DFT results

When NbV3O8 in P2/m is calculated with HSE06 (remark: the magnetic order is undecided), the net magnetization is 0.33 Bohr magnetons per atom.
When triclinic SrCuHf7O16 in P1 is calculated with PBE0, the formation energy from the elements is -3.33 eV per atom.
We ran r²SCAN+rVV10 on the (311) cubic MgNi2 surface in Fd-3m and found that its surface energy is 2.02 J/m2.
We ran r²SCAN on tetragonal La4Cu3Sb8 in I-42m and found that its bulk modulus B0 is 67 GPa.
We ran r²SCAN on the (0001) trigonal KGeIO6 surface in P312 and found that its surface energy is 0.40 J/m2.
We ran PBEsol on inverse Heusler Fe2CoSi in F-43m and found that its mean atomic volume is 10.6 Å^3/atom.
We ran r²SCAN+rVV10 on the (111) monoclinic Cu2MgSiTe3Se surface in Cm and found that its surface energy is 0.55 J/m2.
We ran r²SCAN on tetragonal SrMg12 in I4/mmm and found that its ρ is 1.95 g/cm3, its energy above the convex hull of competing phases is 6 meV per atom, its E_coh per atom is 1.75 eV per atom and its electronic DOS g(EF) is 0.34 per eV per atom.